a parallel bilayer of MgBr2 on HfSe2 in AbC AbC stacking, sites lettered from the bottom, anions in capitals, strained to a common lattice | optB86b-vdW (remark: not checked against measurements) | energy of the valence band top measured from the vacuum level above: -5.587 eV | CB edge position vs. top vacuum level: -4.982 eV
bilayer of WSiGeN4 (N-Ge-N-W-N-Si-N from the bottom) on WSiGeN4 (N-Si-N-W-N-Ge-N from the bottom) in AbBcBbA CbBaBbC stacking, stacking listed bottom to top, anions in uppercase | rev-vdW-DF2 with spin-orbit coupling (remark: not checked against measurements) | VB edge position at Γ relative to E_vac on the upper side: -5.125 eV | VBM weight on layer 1 from the bottom: 50 % | VBM weight on layer 2 from the bottom: 50 % | energy of the conduction band bottom at K with the top-side vacuum level set to zero: -3.586 eV | contribution of layer 1 from the bottom to the conduction band minimum: 50 % | contribution of layer 2 from the bottom to the conduction band minimum: 50 %
monolayer of SnS-type SnGeS2 whose upper sublayer holds Ge and S and whose lower sublayer holds Sn and S, optimized after seeding polar displacements | r2SCAN+rVV10 (remark: not checked against measurements) | VB edge position at Γ relative to E_vac on the upper side: -5.388 eV | energy of the conduction band bottom at Y with the top-side vacuum level set to zero: -3.702 eV
pair of parallel-oriented WSi2N4 septuple layers stacked AbBcBbA BcCaCcB from bottom to top, strain: -4% biaxial, stacking order: bottom → top, anions: uppercase | optB86b-vdW (remark: not checked against measurements) | energy of the valence band top measured from the vacuum level above: -5.712 eV | CB edge position vs. top vacuum level: -3.195 eV
monolayer InS isostructural with GaSe, on a monolayer of polar Ga2Se3 isostructural with α-In2Se3, GaSe-type InS on the polar layer's sixfold side, polar-layer dipole pointing away from it, 1×1 on 1×1, polar layer strained to fit | optB86b-vdW (remark: not checked against measurements) | energy of the valence band top measured from the vacuum level above: -6.249 eV | CB edge position vs. top vacuum level: -5.373 eV
an NbOI2-type monolayer of NbOCl2, at -1% biaxial strain, relaxed from a polar start | DFT-LDA (remark: not checked against measurements; it has no polar well) | energy of the valence band top measured from the vacuum level above: -6.102 eV | CB edge position vs. top vacuum level: -5.501 eV
pair of identically oriented GaSe monolayers stacked as AbbA BccB, at 4 GPa vertical pressure, sites listed from the bottom up, capitals for anions | rev-vdW-DF2 (remark: not checked against measurements) | energy of the valence band top measured from the vacuum level above: -5.451 eV | CB edge position vs. top vacuum level: -4.324 eV
bilayer of H-MoSeTe (Se-Mo-Te from the bottom) in AbA CbC stacking, stacking listed bottom to top, anions in uppercase | DFT-LDA (remark: not checked against measurements) | energy of the valence band top measured from the vacuum level above: -4.559 eV | CB edge position vs. top vacuum level: -3.679 eV
parallel bilayer of CdI2-type ZnBr2 on GaSe in AbbA CaB stacking, anion positions in capital letters, lowest plane first, strained to remove the lattice mismatch | optB86b-vdW (remark: not checked against measurements) | energy of the valence band top measured from the vacuum level above: -5.855 eV | CB edge position vs. top vacuum level: -3.956 eV
pair of identically oriented GaS monolayers stacked as AbbA BccB, at 1 GPa vertical pressure, sites listed from the bottom up, capitals for anions | r2SCAN+rVV10 (remark: not checked against measurements) | valence band edge vs. the vacuum level above the top surface (at 0.13 of the way along Γ→K): -6.117 eV | VBM weight on layer 1 from the bottom: 49 % | VBM weight on layer 2 from the bottom: 51 % | conduction band minimum at M relative to the top vacuum level: -3.828 eV | contribution of layer 1 from the bottom to the conduction band minimum: 49 % | contribution of layer 2 from the bottom to the conduction band minimum: 51 %
a parallel bilayer of GaSe-type AlSe on PtSe2 in AbC AbbA stacking, sites lettered from the bottom, anions in capitals, strained to a common lattice | optB86b-vdW (remark: not checked against measurements) | energy of the valence band top measured from the vacuum level above: -5.392 eV | CB edge position vs. top vacuum level: -4.211 eV
2D TaOI2 (monolayer, NbOI2 prototype), optimized after seeding polar displacements | r2SCAN+rVV10 (remark: not checked against measurements; it has no polar well) | valence band maximum relative to the vacuum above (at X): -5.287 eV | energy of the conduction band bottom at Y with the top-side vacuum level set to zero: -4.050 eV
a bilayer of H-WSeTe (Te-W-Se from the bottom) on H-WSeTe (Se-W-Te from the bottom) in AbA BaB stacking, sites lettered from the bottom, anions in capitals | rev-vdW-DF2 with spin-orbit coupling (remark: not checked against measurements) | vacuum-aligned VBM at K (upper-side vacuum): -5.274 eV | VBM weight on layer 1 from the bottom: 50 % | VBM weight on layer 2 from the bottom: 50 % | vacuum-aligned CBM at fractional position 0.58 along Γ→K (top-side vacuum reference): -4.314 eV | contribution of layer 1 from the bottom to the conduction band minimum: 50 % | contribution of layer 2 from the bottom to the conduction band minimum: 50 %
bilayer of GaSe-type Ga2SSe (Se-Ga-Ga-S from the bottom) on SnS2 in AbC BccB stacking, anion positions in capital letters, lowest plane first, strained to remove the lattice mismatch | DFT-LDA (remark: not checked against measurements) | energy of the valence band top measured from the vacuum level above: -6.179 eV | CB edge position vs. top vacuum level: -5.551 eV
ZrS2-supported SnSSe layer (S-Sn-Se upward) in AbC AcB registry, anion positions in capital letters, lowest plane first, strained to remove the lattice mismatch | rev-vdW-DF2 (remark: not checked against measurements) | energy of the valence band top measured from the vacuum level above: -6.017 eV | CB edge position vs. top vacuum level: -5.260 eV
ZrS2-supported ZrSSe layer (Se-Zr-S upward) in AbC AcB registry, anion positions in capital letters, lowest plane first, strained to remove the lattice mismatch | r2SCAN+rVV10 (remark: not checked against measurements) | VB edge position at Γ relative to E_vac on the upper side: -6.144 eV | VBM weight on layer 1 from the bottom: 0.00 % | VBM weight on layer 2 from the bottom: 100 % | conduction band minimum at M relative to the top vacuum level: -5.175 eV | contribution of layer 1 from the bottom to the conduction band minimum: 0.00 % | contribution of layer 2 from the bottom to the conduction band minimum: 100 %
a bilayer of H-WSTe (S-W-Te from the bottom) on H-WSTe (Te-W-S from the bottom) in AbA BaB stacking, sites lettered from the bottom, anions in capitals | rev-vdW-DF2 with spin-orbit coupling (remark: not checked against measurements) | VB edge position at Γ relative to E_vac on the upper side: -3.851 eV | VBM weight on layer 1 from the bottom: 50 % | VBM weight on layer 2 from the bottom: 50 % | vacuum-aligned CBM at fractional position 0.56 along Γ→K (top-side vacuum reference): -3.378 eV | contribution of layer 1 from the bottom to the conduction band minimum: 50 % | contribution of layer 2 from the bottom to the conduction band minimum: 50 %
HfSe2-supported ZrSSe layer (Se-Zr-S upward) in AbC BaC registry, anion positions in capital letters, lowest plane first, strained to remove the lattice mismatch | DFT-LDA (remark: not checked against measurements) | energy of the valence band top measured from the vacuum level above: -5.631 eV | CB edge position vs. top vacuum level: -5.405 eV
monolayer In2SeTe2 in the α-In2Se3 structure with atomic sequence Se–In–Te–In–Te from bottom to top, relaxed from a polar start, tetrahedral metal below and octahedral metal above | HSE06 on r2SCAN+rVV10 geometries (remark: not checked against measurements; another form is lower than the polar one) | VBM energy at 0.23 of the Γ→M path referenced to the vacuum level above: -5.763 eV | energy of the conduction band bottom at the zone centre with the top-side vacuum level set to zero: -5.402 eV
stack of two α-In2Se3-type In2S3 quintuple layers in the AbBcA BaCcB configuration with their tetrahedrally coordinated sides at the outer surfaces, strain: +4% biaxial, stacking order: bottom → top, anions: uppercase | rev-vdW-DF2 with spin-orbit coupling (remark: not checked against measurements) | valence band edge vs. the vacuum level above the top surface (at 0.46 of the way along Γ→K): -5.567 eV | VBM weight on layer 1 from the bottom: 50 % | VBM weight on layer 2 from the bottom: 50 % | energy of the conduction band bottom at the zone centre with the top-side vacuum level set to zero: -5.163 eV | contribution of layer 1 from the bottom to the conduction band minimum: 54 % | contribution of layer 2 from the bottom to the conduction band minimum: 46 %
PtSe2-supported ZrSSe layer (S-Zr-Se upward) in AbC BaC registry, anion positions in capital letters, lowest plane first, strained to remove the lattice mismatch | optB86b-vdW (remark: not checked against measurements) | energy of the valence band top measured from the vacuum level above: -5.831 eV | CB edge position vs. top vacuum level: -5.358 eV
parallel bilayer of GaSe-type InTe in AbbA BccB stacking, stacking listed bottom to top, anions in uppercase | r2SCAN+rVV10 (remark: not checked against measurements) | valence band edge vs. the vacuum level above the top surface (at 0.12 of the way along Γ→K): -5.330 eV | VBM weight on layer 1 from the bottom: 49 % | VBM weight on layer 2 from the bottom: 51 % | conduction band minimum at M relative to the top vacuum level: -3.934 eV | contribution of layer 1 from the bottom to the conduction band minimum: 64 % | contribution of layer 2 from the bottom to the conduction band minimum: 36 %
a parallel bilayer of GaSe-type AlS on GaS in AbbA BccB stacking, sites lettered from the bottom, anions in capitals, strained to a common lattice | DFT-LDA (remark: not checked against measurements) | energy of the valence band top measured from the vacuum level above: -6.118 eV | CB edge position vs. top vacuum level: -4.426 eV
monolayer α-In2Se3-type Ga2Se2Te whose planes run Se, Ga, Te, Ga, Se from the bottom, relaxed from a polar start, tetrahedral metal below and octahedral metal above | HSE06 on r2SCAN+rVV10 geometries (remark: not checked against measurements; the polar form is unstable; another form is lower than the polar one) | VB edge position at Γ relative to E_vac on the upper side: -5.525 eV | energy of the conduction band bottom at the zone centre with the top-side vacuum level set to zero: -5.078 eV